Cs2NaYCl6 (P4/mmm), P4/mmm order with 67% unlike pairs | HSEsol (remark: doubtful: it includes the strain energy of another functional's geometry) | ΔE relative to the Fm-3m configuration 43.77 meV/atom
ScHfCo2 (P4/mmm), P4/mmm order with 33% unlike pairs | PET-OMat-S (machine-learned potential) | ΔE relative to the Fm-3m configuration -10.39 meV/atom
tetragonal PbZrBa2O6 (#123), P4/mmm order with 67% unlike pairs | PBE | ΔE relative to the Fm-3m configuration 7.054 meV/atom
tetragonal ordered Ba0.5Ca0.5TiO3 (#123), P4/mmm order with 33% unlike pairs | PBE (remark: doubtful: it includes the strain energy of another functional's geometry) | ΔE relative to the Fm-3m configuration -17.04 meV/atom